Calculated properties

Within r2SCAN, O vacancy with added F near the amorphous Al2O3/amorphous SiO2 interface (0.6 Å deep in a-Al2O3, measured from interface 1) (remark: one site in one model; a metastable level in HSE06; the glass itself may hold the carrier; includes a wider rearrangement of the stack; an unsure charge correction; the same calculation in HSE06 missed its lab check) is found to have a +1/0 CTL referenced to the VBM of amorphous Al2O3 of 4.29 eV.